* AgPt5Si (space group P4/mmm, tetragonal), neutral Pt vacancy (11-fold site), 28-site supercell: HSE N(E) within ~0.4 eV of EF 0.518 states/eV per atom
* NbPtCu (space group P-6m2), neutral Pt vacancy, 36-atom cell, from the pure elements: HSE (remark: doubtful: it includes the strain energy of another functional's geometry) defect formation energy 1.98 eV
* CaSr3Ba3(0001) (space group P63/m, hexagonal), 3.4 Å thick layer: r2SCAN+SOC (remark: doubtful: it includes the strain energy of another functional's geometry) surface energy per unit area 0.38 J/m^2
* Cu2MgGeSe4 (space group I-42m, tetragonal): r²SCAN hole effective mass (harmonic mean over directions) 0.256 mₑ
* Zn2RuZr3 (space group P-3m1, trigonal): MACE-MPA-0 (machine-learned potential) mean atomic volume 18.2 Å3/atom
* AlAuTa2(110) (space group P4mm, tetragonal), 6.0 Å thick layer: GGA-PBEsol surface energy per unit area 2.09 J/m^2
* MgYAl4 (space group Immm), (100) surface, 6.7 Å film: HSE (remark: doubtful) N(E) within ~0.2 eV of EF 0.356 states/eV per atom
* La2MnPt3As4 (space group P-4m2), neutral As vacancy (site 3 of 3), 30-atom cell: HISS (remark: not the ground state) N(E) within ~0.4 eV of EF 0.252 states/eV per atom, spin polarization ratio near the Fermi energy 0.18 %, total magnetic moment per cell 14.28 μB, max. atomic spin moment ms 4.498 μB